chalcopyrite ZnGeP2 in I-42d | DFT-r2SCAN | electron effective mass: 0.40 mₑ
SnPb₂GeTe₄ in R3̄m, rhombohedral | r²SCAN+rVV10 | net spin moment: 0.0 μ_B/atom
silver hexafluorosilicate in Fm3̄m, cubic | the Bethe-Salpeter equation (on r²SCAN's bands) | BSE-calculated electron–hole binding energy of the lowest-lying spin-singlet exciton: 2.033 eV | energy offset ΔE of the lowest optically bright exciton from the lowest singlet state: 1781 meV | exciton singlet–triplet splitting: 559.6 meV
Heusler InZrAu₂ | DFT-r2SCAN | calculated energy band gap: 0.0 eV